Relaxed structures from a DFT study of interstitial Cu at the Σ13 (510)[001] symmetric tilt grain boundary in rock-salt TiN

They can include metastable forms and reference structures, such as a clean host or a free molecule. Learned potentials proposed many of the starting structures, and made any amorphous part.

A periodic cell (64 N and 64 Ti atoms), relaxed in r2SCAN:
128
Lattice="0 8.4644 8.4644 8.4644 0 8.4644 8.4644 8.4644 0" pbc="T T T"
Ti 0 0.001 0.001
Ti 2.116 2.116 0
Ti 4.232 4.232 0.001
Ti 6.348 6.349 0
Ti 2.115 0 2.117
Ti 0 2.116 2.117
N 2.116 2.116 2.117
Ti 4.232 2.116 2.116
Ti 2.116 4.233 2.117
N 4.232 4.232 2.117
Ti 6.348 4.232 2.117
Ti 4.233 6.348 2.116
N 6.348 6.348 2.117
Ti 8.464 6.348 2.117
Ti 6.348 8.464 2.117
N 8.464 8.465 2.117
Ti 4.232 0 4.232
Ti 2.116 2.116 4.233
N 4.232 2.116 4.233
Ti 6.347 2.116 4.233
Ti 0 4.232 4.232
N 2.116 4.232 4.233
Ti 4.232 4.232 4.232
N 6.348 4.232 4.233
Ti 8.464 4.232 4.232
Ti 2.117 6.349 4.233
N 4.232 6.348 4.233
Ti 6.348 6.349 4.233
N 8.464 6.348 4.233
Ti 10.58 6.349 4.233
Ti 4.232 8.464 4.232
N 6.348 8.465 4.233
Ti 8.464 8.465 4.233
N 10.58 8.464 4.233
Ti 6.348 10.581 4.233
N 8.464 10.581 4.233
Ti 6.348 0 6.348
Ti 4.232 2.116 6.349
N 6.348 2.116 6.349
Ti 8.464 2.117 6.348
Ti 2.116 4.232 6.349
N 4.232 4.232 6.349
Ti 6.348 4.232 6.349
N 8.464 4.232 6.349
Ti 10.58 4.232 6.349
Ti 0 6.348 6.349
N 2.116 6.348 6.349
Ti 4.231 6.348 6.35
N 6.348 6.348 6.349
Ti 8.464 6.348 6.349
N 10.58 6.348 6.349
Ti 12.696 6.348 6.349
Ti 2.116 8.465 6.349
N 4.232 8.464 6.349
Ti 6.348 8.464 6.349
N 8.464 8.464 6.349
Ti 10.58 8.464 6.348
N 12.696 8.464 6.349
Ti 4.232 10.581 6.35
N 6.348 10.581 6.349
Ti 8.464 10.581 6.349
N 10.58 10.581 6.349
Ti 6.348 12.697 6.348
N 8.464 12.697 6.349
Ti 6.348 2.116 8.465
N 8.464 2.116 8.465
N 6.348 4.232 8.465
Ti 8.464 4.232 8.465
N 10.58 4.232 8.465
Ti 2.116 6.349 8.465
N 4.232 6.348 8.465
Ti 6.348 6.349 8.464
N 8.464 6.348 8.465
Ti 10.58 6.349 8.465
N 12.696 6.348 8.465
N 2.116 8.465 8.465
Ti 4.232 8.464 8.465
N 6.348 8.464 8.465
Ti 8.464 8.464 8.465
N 10.58 8.464 8.465
Ti 12.696 8.464 8.465
N 14.812 8.464 8.465
N 4.232 10.58 8.465
Ti 6.348 10.58 8.464
N 8.464 10.58 8.465
Ti 10.58 10.58 8.465
N 12.696 10.581 8.465
N 6.348 12.697 8.465
Ti 8.464 12.697 8.465
N 10.58 12.697 8.465
Ti 12.696 12.696 8.465
N 8.464 14.813 8.465
Ti 6.348 4.232 10.581
N 8.464 4.232 10.581
Ti 4.232 6.348 10.581
N 6.348 6.348 10.581
Ti 8.464 6.348 10.581
N 10.58 6.349 10.581
N 4.232 8.464 10.581
Ti 6.349 8.464 10.581
N 8.464 8.465 10.581
Ti 10.58 8.464 10.581
N 12.696 8.464 10.581
N 6.348 10.58 10.581
Ti 8.464 10.581 10.581
N 10.58 10.58 10.581
Ti 12.697 10.581 10.581
N 14.812 10.581 10.581
N 8.464 12.697 10.581
Ti 10.579 12.697 10.581
N 12.696 12.696 10.581
N 10.58 14.813 10.581
Ti 6.348 6.349 12.697
N 8.464 6.348 12.697
N 6.348 8.464 12.697
Ti 8.464 8.465 12.697
N 10.58 8.465 12.697
N 8.464 10.58 12.697
Ti 10.581 10.581 12.697
N 12.696 10.581 12.697
N 10.58 12.697 12.697
Ti 12.696 12.696 12.697
N 14.812 12.697 12.697
N 12.696 14.813 12.697
N 8.464 8.465 14.813
N 10.58 10.58 14.813
N 12.696 12.697 14.813
N 14.813 14.813 14.813

A periodic cell (1 Cu, 64 N and 64 Ti atoms), relaxed in r2SCAN:
129
Lattice="0 8.4644 8.4644 8.4644 0 8.4644 8.4644 8.4644 0" pbc="T T T"
Ti 8.394 6.394 2.14
Ti 10.515 8.515 2.139
Ti 4.181 2.137 2.161
N 2.067 2.158 2.155
N 4.182 4.264 2.159
Ti 6.309 4.268 2.162
N 6.287 6.379 2.154
N 8.412 8.5 2.156
Ti 6.296 2.149 4.275
N 4.186 2.157 4.274
Ti 8.391 4.246 4.287
N 2.071 4.264 4.27
Ti 4.185 4.262 4.272
N 6.288 4.259 4.274
N 4.182 6.375 4.27
Ti 6.31 6.372 4.267
N 8.362 6.388 4.282
N 6.289 8.484 4.272
Ti 8.388 8.52 4.274
N 10.523 8.549 4.283
Ti 12.664 8.517 4.287
Ti 6.33 10.583 4.273
N 8.428 10.62 4.272
Ti 10.538 10.602 4.267
Ti 10.322 6.587 4.48
N 6.302 2.145 6.39
Ti 8.415 2.144 6.39
Ti 10.519 4.244 6.409
N 4.186 4.26 6.377
Ti 6.295 4.259 6.383
N 8.412 4.261 6.394
N 2.067 6.379 6.376
Ti 4.178 6.372 6.398
N 6.29 6.377 6.378
Ti 8.39 6.378 6.415
N 10.523 6.388 6.442
Ti 12.666 6.394 6.41
N 4.184 8.483 6.378
Ti 6.3 8.494 6.388
N 8.406 8.505 6.399
Ti 10.535 8.522 6.418
N 12.649 8.499 6.393
Ti 14.765 8.496 6.391
Ti 4.183 10.581 6.416
N 6.313 10.598 6.4
Ti 8.418 10.61 6.39
N 10.534 10.62 6.378
Ti 12.651 10.614 6.385
Ti 6.327 12.726 6.415
N 8.428 12.727 6.378
Ti 10.54 12.73 6.397
N 8.416 2.145 8.504
Ti 10.531 2.149 8.508
N 6.306 4.261 8.499
Ti 8.422 4.259 8.51
N 10.531 4.26 8.516
Ti 12.642 4.268 8.495
N 4.195 6.388 8.451
Ti 6.328 6.378 8.478
N 8.428 6.376 8.514
Ti 10.54 6.372 8.496
N 12.651 6.379 8.517
Ti 14.76 6.38 8.507
N 2.069 8.499 8.499
Ti 4.184 8.522 8.478
N 6.312 8.504 8.494
Ti 8.418 8.495 8.503
N 10.534 8.483 8.515
Ti 12.651 8.489 8.509
N 14.766 8.495 8.504
Ti 16.88 8.496 8.502
N 4.184 10.621 8.515
Ti 6.3 10.608 8.504
N 8.406 10.599 8.494
Ti 10.535 10.582 8.476
N 12.65 10.604 8.5
Ti 14.766 10.608 8.502
N 6.291 12.727 8.515
Ti 8.392 12.724 8.479
N 10.524 12.715 8.451
Ti 12.663 12.711 8.482
N 8.411 14.842 8.499
Ti 10.516 14.858 8.484
Ti 4.394 6.587 10.413
Ti 10.322 12.517 10.413
N 8.431 4.26 10.618
Ti 10.533 4.262 10.621
N 6.355 6.388 10.611
Ti 8.409 6.37 10.627
N 10.536 6.375 10.623
Ti 12.648 6.377 10.621
N 4.195 8.549 10.611
Ti 6.33 8.522 10.621
N 8.428 8.483 10.622
Ti 10.538 8.502 10.627
N 12.651 8.482 10.618
Ti 14.762 8.489 10.619
N 6.29 10.621 10.621
Ti 8.387 10.582 10.621
N 10.523 10.556 10.61
Ti 12.668 10.588 10.606
N 14.77 10.604 10.62
Ti 16.883 10.615 10.618
N 8.362 12.715 10.611
N 12.699 12.676 10.572
Ti 14.79 12.709 10.605
N 10.485 14.891 10.573
Cu 11.592 13.783 11.68
N 8.43 6.38 12.739
Ti 10.533 6.378 12.736
N 6.306 8.499 12.737
Ti 8.422 8.49 12.74
N 10.531 8.481 12.739
Ti 12.643 8.501 12.73
N 8.412 10.605 12.737
N 12.659 10.555 12.747
N 14.82 12.716 12.747
Ti 16.873 12.733 12.73
Ti 10.517 10.587 12.754
N 10.484 12.676 12.785
N 12.699 14.892 12.785
Ti 14.79 14.857 12.755
Ti 12.861 12.516 12.946
Ti 10.531 8.492 14.849
Ti 16.886 14.844 14.849
N 8.416 8.494 14.854
N 10.532 10.605 14.859
N 12.659 12.715 14.907
N 14.771 14.842 14.858

A periodic cell (1 Cu, 116 N and 116 Ti atoms), relaxed in r2SCAN with the first 24 atoms held:
233
Lattice="8.4644 0 0 4.2322 10.79 0 0 0 26.5496" pbc="T T T"
Ti 3.174 7.291 0.966
Ti 7.406 7.291 0.966
N 5.29 7.419 0.962
N 9.522 7.419 0.962
N 3.174 5.311 1.123
N 7.406 5.311 1.123
Ti 5.29 5.276 1.252
Ti 9.522 5.276 1.252
N 5.29 3.239 1.567
N 9.522 3.239 1.567
Ti 3.174 3.274 1.737
Ti 7.406 3.274 1.737
Ti 5.29 3.274 24.813
Ti 9.522 3.274 24.813
N 3.174 3.239 24.982
N 7.406 3.239 24.982
Ti 3.174 5.276 25.298
Ti 7.406 5.276 25.298
N 5.29 5.311 25.427
N 9.522 5.311 25.427
Ti 5.29 7.291 25.583
Ti 9.522 7.291 25.583
N 3.174 7.419 25.588
N 7.406 7.419 25.588
N 3.175 1.223 2.023
N 7.407 1.224 2.023
Ti 1.058 1.258 2.193
Ti 5.289 1.258 2.193
N 5.291 10.003 2.502
N 9.523 10.003 2.502
Ti 7.407 10.061 2.621
Ti 11.639 10.061 2.621
N 3.174 7.92 2.924
N 7.407 7.92 2.925
Ti 5.29 7.971 2.874
Ti 9.523 7.971 2.874
Ti 3.174 5.801 3.338
N 5.29 5.8 3.289
Ti 7.406 5.803 3.34
N 9.522 5.8 3.289
N 3.174 3.727 3.699
Ti 5.289 3.744 3.74
N 7.406 3.726 3.696
Ti 9.523 3.744 3.74
N 1.058 1.658 4.138
N 5.29 1.658 4.139
Ti 3.174 1.678 4.171
Ti 7.407 1.677 4.173
Ti 5.291 10.37 4.618
N 7.406 10.383 4.582
Ti 9.522 10.37 4.618
N 11.638 10.382 4.577
N 5.291 8.308 5.003
Ti 7.407 8.293 4.964
N 9.523 8.308 5.003
Ti 11.638 8.294 4.965
N 3.175 6.23 5.414
Ti 5.291 6.226 5.367
N 7.407 6.229 5.416
Ti 9.522 6.226 5.366
Ti 3.174 4.15 5.782
Ti 7.406 4.148 5.774
N 5.291 4.16 5.821
N 9.522 4.16 5.821
Ti 1.059 2.083 6.199
N 3.174 2.085 6.235
Ti 5.289 2.083 6.199
N 7.407 2.085 6.24
N 1.057 0.004 6.648
Ti 3.174 0.001 6.644
N 5.291 0.004 6.649
Ti 7.407 -0.001 6.629
Ti 5.293 8.717 7.097
N 7.407 8.712 7.054
Ti 9.521 8.716 7.098
N 11.639 8.713 7.056
Ti 3.174 6.649 7.516
N 5.291 6.638 7.47
N 9.522 6.637 7.47
Ti 7.407 6.652 7.515
N 3.175 4.569 7.873
Ti 5.298 4.572 7.914
N 7.406 4.567 7.881
Ti 9.515 4.572 7.915
N 1.058 2.488 8.282
Ti 3.173 2.501 8.319
N 5.291 2.488 8.282
Ti 7.407 2.49 8.333
Ti 1.027 0.422 8.685
N 3.175 0.412 8.71
Ti 5.322 0.422 8.684
N 7.407 0.417 8.733
Ti 7.406 9.121 9.123
Ti 11.639 9.138 9.126
N 5.29 9.141 9.158
N 9.522 9.141 9.158
N 3.175 7.077 9.589
Ti 5.285 7.055 9.553
N 7.407 7.074 9.592
Ti 9.529 7.056 9.553
Ti 3.175 5.003 9.941
N 5.292 5.002 9.996
Ti 7.407 5.004 9.97
N 9.522 5.002 9.996
N 7.406 2.873 10.344
Ti 5.279 2.827 10.395
Ti 9.534 2.826 10.395
N 3.174 2.876 10.352
Ti 3.174 0.731 10.668
Ti 7.406 0.748 10.833
N 1.07 0.799 10.774
N 5.277 0.799 10.774
Ti 5.294 9.546 11.109
Ti 9.52 9.546 11.109
N 7.406 9.577 11.273
N 11.638 9.554 11.254
Ti 3.175 7.522 11.548
Ti 7.407 7.525 11.55
N 5.289 7.551 11.721
N 9.523 7.551 11.722
Ti 5.32 5.513 12.067
Ti 9.494 5.514 12.066
N 3.175 5.478 12.158
N 7.407 5.479 12.172
N 5.276 3.399 12.292
Ti 7.407 3.4 12.297
N 9.538 3.398 12.292
Ti 3.175 3.506 12.298
Cu 7.407 1.267 13.842
N 3.174 3.343 14.225
Ti 5.278 3.432 14.228
Ti 9.536 3.432 14.228
N 7.406 3.362 14.252
N 5.293 5.446 14.389
N 9.52 5.446 14.389
Ti 3.175 5.505 14.498
Ti 7.407 5.494 14.45
N 3.175 7.537 14.817
N 7.407 7.526 14.833
Ti 5.296 7.503 14.999
Ti 9.516 7.503 14.999
N 5.299 9.547 15.291
N 9.514 9.547 15.291
Ti 11.639 9.513 15.401
Ti 7.407 9.517 15.454
Ti 1.09 0.724 15.831
Ti 5.259 0.724 15.832
N 3.174 0.779 15.752
N 7.406 0.794 15.761
Ti 3.175 2.825 16.148
N 5.289 2.869 16.203
Ti 7.406 2.887 16.19
N 9.524 2.87 16.203
N 3.174 4.984 16.548
Ti 5.29 4.983 16.595
N 7.407 4.989 16.554
Ti 9.523 4.984 16.595
Ti 3.174 7.041 16.992
Ti 7.407 7.025 17
N 5.29 7.058 16.959
N 9.523 7.058 16.959
Ti 5.281 9.112 17.424
N 7.407 9.121 17.397
Ti 9.532 9.111 17.424
N 11.639 9.13 17.377
N 1.057 0.404 17.826
N 5.293 0.404 17.826
Ti 7.407 0.418 17.846
Ti 3.174 0.414 17.871
Ti 1.059 2.487 18.226
Ti 5.289 2.487 18.226
N 3.174 2.48 18.266
N 7.406 2.48 18.272
Ti 3.174 4.567 18.631
N 5.29 4.56 18.674
Ti 7.407 4.563 18.654
N 9.523 4.56 18.674
Ti 5.29 6.645 19.036
Ti 9.523 6.645 19.036
N 3.174 6.629 19.08
N 7.406 6.629 19.083
N 5.29 8.704 19.494
Ti 7.407 8.707 19.456
N 9.523 8.704 19.494
Ti 11.639 8.705 19.454
Ti 5.292 10.782 19.904
N 7.406 10.787 19.901
Ti 9.521 10.782 19.904
N 11.639 10.787 19.887
N 1.059 2.077 20.312
N 5.29 2.077 20.312
Ti 7.406 2.076 20.349
Ti 3.175 2.075 20.351
N 3.175 4.154 20.729
N 7.406 4.153 20.733
Ti 5.288 4.144 20.773
Ti 9.525 4.144 20.774
N 5.29 6.224 21.136
N 9.523 6.224 21.136
Ti 3.174 6.221 21.186
Ti 7.406 6.22 21.182
N 7.407 8.303 21.547
N 11.639 8.303 21.546
Ti 5.289 8.288 21.582
Ti 9.524 8.288 21.582
Ti 7.406 10.365 21.932
Ti 11.639 10.366 21.932
N 5.29 10.378 21.966
N 9.522 10.378 21.966
Ti 1.057 1.674 22.376
N 3.174 1.654 22.41
Ti 5.29 1.674 22.376
N 7.406 1.654 22.411
Ti 3.174 3.738 22.812
Ti 7.406 3.739 22.808
N 5.29 3.722 22.852
N 9.523 3.723 22.852
Ti 5.289 5.798 23.212
Ti 9.524 5.798 23.212
N 3.174 5.796 23.261
N 7.406 5.796 23.262
N 5.29 7.917 23.624
N 9.523 7.917 23.623
Ti 3.174 7.971 23.673
Ti 7.406 7.969 23.675
Ti 5.29 10.057 23.927
Ti 9.523 10.057 23.927
N 7.407 10.001 24.046
N 11.639 10.001 24.047
Ti 3.174 1.254 24.355
Ti 7.406 1.254 24.356
N 1.058 1.221 24.525
N 5.29 1.221 24.524

A periodic cell (1 Cu, 116 N and 116 Ti atoms), relaxed in r2SCAN with the first 24 atoms held:
233
Lattice="8.4644 0 0 4.2322 10.79 0 0 0 26.5496" pbc="T T T"
Ti 3.174 7.291 0.966
Ti 7.406 7.291 0.966
N 5.29 7.419 0.962
N 9.522 7.419 0.962
N 3.174 5.311 1.123
N 7.406 5.311 1.123
Ti 5.29 5.276 1.252
Ti 9.522 5.276 1.252
N 5.29 3.239 1.567
N 9.522 3.239 1.567
Ti 3.174 3.274 1.737
Ti 7.406 3.274 1.737
Ti 5.29 3.274 24.813
Ti 9.522 3.274 24.813
N 3.174 3.239 24.982
N 7.406 3.239 24.982
Ti 3.174 5.276 25.298
Ti 7.406 5.276 25.298
N 5.29 5.311 25.427
N 9.522 5.311 25.427
Ti 5.29 7.291 25.583
Ti 9.522 7.291 25.583
N 3.174 7.419 25.588
N 7.406 7.419 25.588
N 3.174 1.222 2.024
N 7.407 1.222 2.024
Ti 1.058 1.254 2.194
Ti 5.29 1.255 2.193
N 5.291 10.001 2.502
N 9.523 10.001 2.503
Ti 7.406 10.058 2.621
Ti 11.639 10.059 2.621
N 3.175 7.917 2.926
N 7.406 7.917 2.926
Ti 5.29 7.971 2.876
Ti 9.522 7.969 2.875
Ti 3.175 5.799 3.338
N 5.29 5.797 3.288
Ti 7.405 5.8 3.338
N 9.522 5.797 3.287
N 3.174 3.723 3.697
Ti 5.29 3.739 3.737
N 7.406 3.723 3.697
Ti 9.522 3.74 3.741
N 1.058 1.655 4.139
N 5.29 1.655 4.139
Ti 3.174 1.674 4.173
Ti 7.406 1.674 4.173
Ti 5.29 10.367 4.618
N 7.406 10.379 4.583
Ti 9.522 10.366 4.617
N 11.638 10.379 4.583
N 5.29 8.303 5.003
Ti 7.405 8.29 4.967
N 9.523 8.304 5.002
Ti 11.64 8.29 4.967
N 3.175 6.225 5.414
Ti 5.29 6.222 5.364
N 7.406 6.225 5.414
Ti 9.522 6.221 5.366
Ti 3.176 4.144 5.775
Ti 7.404 4.144 5.775
N 5.29 4.155 5.82
N 9.522 4.154 5.817
Ti 1.058 2.076 6.199
N 3.175 2.078 6.237
Ti 5.29 2.076 6.198
N 7.406 2.078 6.237
Ti 7.408 10.783 6.645
N 9.522 10.788 6.648
Ti 11.637 10.784 6.644
N 5.29 10.788 6.662
Ti 5.29 8.706 7.096
N 7.406 8.705 7.056
Ti 9.523 8.709 7.093
N 11.639 8.706 7.055
Ti 3.175 6.646 7.513
N 5.29 6.63 7.469
Ti 7.406 6.646 7.513
N 9.522 6.63 7.466
N 3.174 4.561 7.875
Ti 5.29 4.568 7.918
N 7.406 4.561 7.875
Ti 9.523 4.564 7.897
N 1.058 2.481 8.278
Ti 3.175 2.489 8.323
N 5.29 2.481 8.283
Ti 7.405 2.489 8.323
Ti 1.059 0.418 8.702
N 3.173 0.405 8.723
Ti 5.289 0.414 8.678
N 7.408 0.405 8.723
Ti 7.397 9.113 9.126
Ti 11.648 9.112 9.126
N 5.29 9.132 9.172
N 9.522 9.123 9.152
Ti 9.523 7.027 9.55
Ti 5.29 7.043 9.557
N 3.175 7.06 9.59
N 7.406 7.06 9.591
Ti 3.175 4.986 9.955
N 5.29 4.986 10.001
Ti 7.405 4.985 9.955
N 9.523 4.991 9.995
N 3.176 2.871 10.346
N 7.404 2.871 10.346
Ti 5.291 2.825 10.402
Ti 9.521 2.887 10.36
Ti 3.205 0.725 10.718
Ti 7.373 0.725 10.718
N 1.057 0.795 10.789
N 5.29 0.78 10.797
Ti 5.291 9.515 11.148
Ti 9.522 9.519 11.095
N 7.414 9.548 11.259
N 11.629 9.549 11.258
Ti 3.168 7.504 11.55
Ti 7.413 7.504 11.549
N 5.29 7.538 11.732
N 9.522 7.527 11.716
Ti 5.29 5.506 12.05
Ti 9.523 5.494 12.094
N 3.172 5.448 12.16
N 7.409 5.448 12.16
N 5.29 3.345 12.324
Ti 3.187 3.434 12.321
Ti 7.394 3.434 12.321
N 9.523 3.362 12.298
Cu 1.053 1.267 12.708
N 3.189 3.399 14.257
N 7.391 3.4 14.257
Ti 9.523 3.402 14.253
Ti 5.29 3.507 14.251
N 5.29 5.479 14.391
N 9.522 5.48 14.378
Ti 3.146 5.514 14.483
Ti 7.436 5.515 14.484
N 3.175 7.553 14.827
N 7.406 7.553 14.828
Ti 5.29 7.524 15
Ti 9.522 7.526 14.999
N 5.29 9.555 15.296
N 9.522 9.579 15.276
Ti 7.409 9.548 15.44
Ti 11.636 9.548 15.44
Ti 1.058 0.75 15.715
N 3.186 0.8 15.775
N 7.393 0.8 15.776
Ti 5.29 0.733 15.882
Ti 3.186 2.828 16.154
Ti 7.394 2.828 16.154
N 5.29 2.878 16.198
N 9.522 2.875 16.204
N 3.173 5.004 16.553
Ti 5.29 5.005 16.609
N 7.407 5.003 16.553
Ti 9.522 5.006 16.58
Ti 3.18 7.058 16.996
N 5.29 7.078 16.96
Ti 7.4 7.057 16.996
N 9.522 7.075 16.957
Ti 5.29 9.139 17.423
N 7.406 9.143 17.391
Ti 9.523 9.122 17.426
N 11.638 9.143 17.391
N 1.058 0.418 17.816
N 5.29 0.414 17.84
Ti 3.142 0.424 17.865
Ti 7.438 0.424 17.865
Ti 1.058 2.492 18.216
Ti 5.289 2.503 18.231
N 3.173 2.489 18.267
N 7.406 2.489 18.267
Ti 3.167 4.574 18.634
Ti 7.414 4.574 18.635
N 5.29 4.571 18.676
N 9.522 4.568 18.669
Ti 5.29 6.65 19.034
Ti 9.523 6.654 19.034
N 3.174 6.639 19.079
N 7.407 6.639 19.08
N 5.29 8.714 19.493
Ti 7.408 8.718 19.452
N 9.522 8.714 19.495
Ti 11.637 8.717 19.452
Ti 1.058 0.001 19.921
N 3.173 0.006 19.901
Ti 5.29 0.003 19.905
N 7.407 0.006 19.901
N 1.058 2.086 20.309
N 5.29 2.086 20.314
Ti 3.175 2.084 20.351
Ti 7.405 2.085 20.35
N 3.173 4.161 20.728
N 7.407 4.161 20.728
Ti 9.521 4.149 20.775
Ti 5.29 4.151 20.767
N 5.29 6.231 21.136
N 9.523 6.23 21.133
Ti 3.173 6.227 21.183
Ti 7.407 6.227 21.183
N 7.407 8.309 21.547
N 11.638 8.309 21.546
Ti 5.29 8.294 21.583
Ti 9.523 8.293 21.585
Ti 7.406 10.371 21.932
Ti 11.638 10.371 21.932
N 5.29 10.383 21.973
N 9.522 10.384 21.968
Ti 1.058 1.678 22.377
N 3.174 1.659 22.411
Ti 5.29 1.679 22.378
N 7.406 1.659 22.411
Ti 3.175 3.745 22.81
Ti 7.405 3.745 22.81
N 5.29 3.728 22.85
N 9.522 3.727 22.853
Ti 5.29 5.801 23.212
Ti 9.522 5.803 23.208
N 3.174 5.801 23.261
N 7.406 5.801 23.261
N 5.29 7.92 23.625
N 9.522 7.92 23.624
Ti 3.175 7.971 23.676
Ti 7.406 7.971 23.676
Ti 5.29 10.061 23.928
Ti 9.522 10.061 23.929
N 7.407 10.004 24.048
N 11.638 10.004 24.048
Ti 3.174 1.258 24.356
Ti 7.405 1.258 24.356
N 1.058 1.224 24.527
N 5.29 1.224 24.526

A periodic cell (1 Cu, 116 N and 116 Ti atoms), relaxed in r2SCAN with the first 24 atoms held:
233
Lattice="8.4644 0 0 4.2322 10.79 0 0 0 26.5496" pbc="T T T"
Ti 3.174 7.291 0.966
Ti 7.406 7.291 0.966
N 5.29 7.419 0.962
N 9.522 7.419 0.962
N 3.174 5.311 1.123
N 7.406 5.311 1.123
Ti 5.29 5.276 1.252
Ti 9.522 5.276 1.252
N 5.29 3.239 1.567
N 9.522 3.239 1.567
Ti 3.174 3.274 1.737
Ti 7.406 3.274 1.737
Ti 5.29 3.274 24.813
Ti 9.522 3.274 24.813
N 3.174 3.239 24.982
N 7.406 3.239 24.982
Ti 3.174 5.276 25.298
Ti 7.406 5.276 25.298
N 5.29 5.311 25.427
N 9.522 5.311 25.427
Ti 5.29 7.291 25.583
Ti 9.522 7.291 25.583
N 3.174 7.419 25.588
N 7.406 7.419 25.588
N 3.175 1.224 2.009
N 7.407 1.224 2.008
Ti 1.058 1.257 2.179
Ti 5.29 1.256 2.18
N 5.291 10.002 2.483
N 9.523 10.002 2.483
Ti 7.407 10.06 2.6
Ti 11.639 10.062 2.6
N 3.174 7.92 2.916
N 7.407 7.92 2.915
Ti 5.291 7.976 2.867
Ti 9.522 7.976 2.867
Ti 3.174 5.801 3.333
N 5.29 5.799 3.28
Ti 7.407 5.801 3.333
N 9.522 5.799 3.28
N 3.174 3.726 3.691
Ti 5.291 3.741 3.726
N 7.406 3.726 3.691
Ti 9.521 3.741 3.726
N 1.058 1.657 4.124
N 5.291 1.657 4.124
Ti 3.175 1.677 4.159
Ti 7.407 1.677 4.159
Ti 5.29 10.371 4.594
N 7.406 10.383 4.559
Ti 9.523 10.372 4.594
N 11.639 10.384 4.563
Ti 7.407 8.296 4.949
Ti 11.64 8.296 4.948
N 5.291 8.308 4.984
N 9.523 8.308 4.984
N 3.175 6.23 5.401
Ti 5.291 6.224 5.351
N 7.407 6.229 5.399
Ti 9.523 6.224 5.351
Ti 3.175 4.148 5.763
Ti 7.406 4.147 5.762
N 5.291 4.161 5.809
N 9.523 4.161 5.809
Ti 1.057 2.084 6.178
N 3.175 2.087 6.219
Ti 5.292 2.084 6.178
N 7.407 2.086 6.22
N 1.058 0.004 6.622
Ti 3.175 0.004 6.616
N 5.291 0.004 6.622
Ti 7.407 0.003 6.624
N 7.407 8.71 7.03
N 11.639 8.711 7.032
Ti 5.286 8.712 7.067
Ti 9.529 8.712 7.067
N 5.29 6.637 7.446
N 9.524 6.637 7.447
Ti 3.175 6.649 7.49
Ti 7.407 6.646 7.485
N 3.174 4.57 7.856
Ti 5.289 4.577 7.907
N 7.407 4.569 7.856
Ti 9.525 4.577 7.907
N 1.058 2.492 8.267
Ti 3.175 2.507 8.297
N 5.291 2.491 8.267
Ti 7.406 2.508 8.3
Ti 1.066 0.421 8.653
N 3.175 0.415 8.677
Ti 5.284 0.421 8.654
N 7.407 0.417 8.682
N 5.288 9.141 9.125
Ti 7.407 9.126 9.092
N 9.525 9.141 9.125
Ti 11.639 9.122 9.092
Ti 5.299 7.062 9.526
Ti 9.516 7.063 9.526
N 3.175 7.066 9.565
N 7.408 7.07 9.564
Ti 3.175 4.98 9.933
Ti 7.407 4.994 9.929
N 5.291 5 9.98
N 9.523 5 9.981
N 3.175 2.881 10.341
N 7.407 2.88 10.345
Ti 5.295 2.823 10.394
Ti 9.518 2.823 10.394
Ti 7.407 0.747 10.64
Ti 3.174 0.783 10.641
N 1.05 0.802 10.745
N 5.299 0.802 10.745
Ti 5.256 9.548 11.082
Ti 9.558 9.548 11.082
N 7.407 9.559 11.141
N 11.639 9.575 11.249
Ti 3.175 7.509 11.519
Ti 7.408 7.501 11.532
N 5.287 7.548 11.679
N 9.526 7.548 11.679
Ti 5.285 5.515 12.007
Ti 9.53 5.515 12.007
N 3.175 5.473 12.141
N 7.408 5.483 12.143
N 5.293 3.375 12.31
N 9.522 3.375 12.31
Ti 3.175 3.48 12.315
Ti 7.407 3.51 12.308
Cu 7.402 10.146 12.964
N 3.175 3.382 14.249
N 7.407 3.377 14.24
Ti 5.289 3.501 14.243
Ti 9.526 3.501 14.243
N 5.292 5.481 14.409
N 9.522 5.48 14.409
Ti 3.175 5.516 14.542
Ti 7.408 5.516 14.555
N 7.408 7.53 14.89
N 3.175 7.551 14.863
Ti 5.291 7.517 15.033
Ti 9.524 7.516 15.034
N 5.274 9.552 15.357
Ti 7.409 9.568 15.378
N 9.541 9.552 15.356
Ti 11.639 9.529 15.493
N 3.175 0.811 15.833
N 7.407 0.782 15.773
Ti 1.062 0.726 15.887
Ti 5.289 0.727 15.887
Ti 7.407 2.806 16.148
Ti 3.175 2.812 16.156
N 5.291 2.873 16.201
N 9.523 2.873 16.201
N 3.175 4.997 16.571
Ti 5.294 4.99 16.621
N 7.407 4.995 16.572
Ti 9.52 4.99 16.621
Ti 3.176 7.054 17.028
N 5.291 7.065 16.989
Ti 7.407 7.074 17.037
N 9.524 7.065 16.989
N 7.407 9.134 17.433
N 11.64 9.133 17.43
Ti 5.324 9.114 17.464
Ti 9.49 9.114 17.463
N 1.058 0.408 17.86
Ti 3.175 0.396 17.889
N 5.292 0.408 17.86
Ti 7.407 0.419 17.89
Ti 1.06 2.498 18.24
Ti 5.288 2.497 18.24
N 3.174 2.484 18.281
N 7.407 2.483 18.274
Ti 3.175 4.577 18.643
Ti 7.407 4.566 18.64
N 5.291 4.562 18.692
N 9.523 4.562 18.692
N 3.175 6.633 19.106
Ti 5.287 6.642 19.062
N 7.407 6.63 19.107
Ti 9.527 6.641 19.063
N 5.29 8.706 19.523
Ti 7.408 8.706 19.508
N 9.524 8.705 19.522
Ti 11.639 8.707 19.482
Ti 1.056 0 19.926
N 3.175 0 19.929
Ti 5.294 0 19.926
N 11.639 10.789 19.922
N 1.058 2.081 20.326
N 5.291 2.081 20.326
Ti 3.175 2.079 20.371
Ti 7.407 2.078 20.363
N 3.175 4.155 20.739
N 7.407 4.155 20.741
Ti 5.29 4.142 20.785
Ti 9.523 4.142 20.785
Ti 3.175 6.218 21.2
N 5.291 6.224 21.151
Ti 7.406 6.219 21.198
N 9.523 6.224 21.151
Ti 5.292 8.292 21.6
N 7.407 8.302 21.576
Ti 9.522 8.292 21.6
N 11.639 8.304 21.566
N 5.29 10.381 21.988
Ti 7.406 10.37 21.958
N 9.523 10.381 21.988
Ti 11.639 10.369 21.955
Ti 1.056 1.675 22.389
N 3.174 1.655 22.426
Ti 5.292 1.675 22.389
N 7.407 1.654 22.423
Ti 3.174 3.737 22.822
Ti 7.406 3.735 22.822
N 5.29 3.723 22.857
N 9.522 3.723 22.858
Ti 5.291 5.797 23.22
Ti 9.522 5.797 23.219
N 3.174 5.796 23.27
N 7.407 5.795 23.27
N 5.29 7.917 23.634
N 9.523 7.918 23.634
Ti 3.175 7.973 23.683
Ti 7.407 7.978 23.681
Ti 5.288 10.06 23.95
Ti 9.525 10.059 23.95
N 7.407 10.001 24.07
N 11.639 10.001 24.066
Ti 3.174 1.254 24.369
Ti 7.406 1.255 24.369
N 1.058 1.223 24.539
N 5.291 1.223 24.538
